Task: estimate the r²SCAN+rVV10 result for AgCu2AsTe4 (I-42m).
Answer: net magnetic moment 0.00 μB/atom

Task: estimate the Boltzmann equation in r²SCAN+rVV10 result for cubic aluminium arsenide.
Answer: share of the lattice thermal conductivity that is tunnelling between modes at 300 K by the Boltzmann equation in r2SCAN 0.33 %, ratio of the best direction's lattice thermal conductivity to the worst's at 300 K by the Boltzmann equation in r2SCAN 1.00, lattice thermal conductivity in its worst direction at 300 K by the Boltzmann equation in r2SCAN 100.20 W/(m K), mean width of the phonons, as a share of their frequency, at 300 K by the Boltzmann equation in r2SCAN 0.26 % and mean lattice thermal conductivity at 300 K by the Boltzmann equation in r2SCAN 100.20 W/(m K)
In experiments on it, the thermal conductivity is 0.91 W/(cm K) (zincblende, 300 K).